DFT results

ordered Sc2OsIn0.5Al0.5 (Pmmm, #47) by DFT-PBE -> density of states within about 0.2 eV of the Fermi level 0.336 states/eV per atom
MnFePd (P3m1) by DFT (LDA) -> density of states within about 0.2 eV of the Fermi level 1.235 states/eV per atom, mean Fermi velocity 3.239 10⁵ m/s
NbWS2Te2 (P3m1) by DFT (r2SCAN) -> density of states within about 0.2 eV of the Fermi level 0.608 states/eV per atom
SnC2 (P-3m1) by DFT-PBE -> density of states within about 0.2 eV of the Fermi level 0.193 states/eV per atom
Na2CdGe (F-43m), on the lattice of Na2CdPb by PBE+SOC -> density of states within about 0.2 eV of the Fermi level 0.207 states/eV per atom, mean Fermi velocity 5.480 10⁵ m/s
Ti2PtPdSi4 (Pm) by TPSS -> density of states within about 0.2 eV of the Fermi level 0.280 states/eV per atom
PbSi3C4 (R3m, #160) by SCAN -> density of states within about 0.2 eV of the Fermi level 0.276 states/eV per atom
HfNbTe4, freestanding sheet by MS2 -> density of states within about 0.2 eV of the Fermi level 0.532 states/eV per atom
Cu3PAs (P-6m2, #187) by DFT-PBEsol -> density of states within about 0.2 eV of the Fermi level 0.758 states/eV per atom
ordered Ga0.5Al0.5 (Cmmm, #65) by PBE+SOC (remark: doubtful: the k-mesh, or the interpolation on it, may be too coarse) -> density of states within about 0.2 eV of the Fermi level 0.408 states/eV per atom, mean Fermi velocity 14.55 10⁵ m/s
ZrNbN2 (P4/mmm, #123), (110) biaxial strain, ε∥ = -3.6%, ε⊥ = 0 by DFT-PBE -> density of states within about 0.2 eV of the Fermi level 0.400 states/eV per atom, mean Fermi velocity 8.776 10⁵ m/s, energy relative to the unstrained cell 73.69 meV/atom, mean in-plane stress, positive in tension -31.89 GPa
WCu (R-3m) by DFT-PBE -> density of states within about 0.2 eV of the Fermi level 0.640 states/eV per atom, mean Fermi velocity 5.654 10⁵ m/s
TiMoN2 (R-3m, #166) by AM05 -> density of states within about 0.2 eV of the Fermi level 0.564 states/eV per atom, mean Fermi velocity 5.213 10⁵ m/s
Ga3P2As (P-3m1, #164) by WC -> density of states within about 0.2 eV of the Fermi level 0.447 states/eV per atom
ordered In0.5Ga0.5Sb0.5As0.5 (R3m, #160) by DFT-PBE -> density of states within about 0.2 eV of the Fermi level 0.116 states/eV per atom
ordered Mn2Ga0.5Al0.5B2 (C2/m, #12), under biaxial strain of +0.5% in the (010) plane by DFT-PBE -> density of states within about 0.2 eV of the Fermi level 0.544 states/eV per atom, spin polarisation near the Fermi level 30.99 %, largest spin moment on one atom 0.452 μB, energy relative to the unstrained cell 0.504 meV/atom, mean in-plane stress, positive in tension 2.381 GPa